Computed values

[MACE-MPA-0 (machine-learned potential)] rhombohedral Al2YScO6 (R3, #146): bulk modulus = 160 GPa
[GGA-PBEsol] monoclinic Nb2TaAsO10 (Pm, #6), -2% uniaxial strain along [010]: computed band gap = 0.2 eV
[MACE-MPA-0 (machine-learned potential)] rhombohedral FeRuBi2O6 (R3, #146): lowest optical phonon at the zone centre (negative if imaginary) = 75.13 cm⁻¹
[GGA-PBE] TaRu2Al (P4/mmm), +0.75% uniaxial strain along [100]: density of states within about 0.2 eV of the Fermi level = 0.243 states/eV per atom, mean Fermi velocity = 4.346 10⁵ m/s, energy relative to the unstrained cell = 0.810 meV/atom, uniaxial stress, positive in tension = 2.434 GPa
[GGA-PBEsol] ScYO3 (R32): energy of formation = -3.6 eV/atom
[PW91] tetragonal Al3PAs2 (I-4m2, #119) (remark: doubtful): mean electron mass = 0.33 m_e
[BLYP] trigonal NiCoRu2 (P3m1, #156): net moment = 0.4 μB/atom
[rev-vdW-DF2] trigonal MoSnS2Te2 (P3m1, #156): energy of formation = -0.3 eV/atom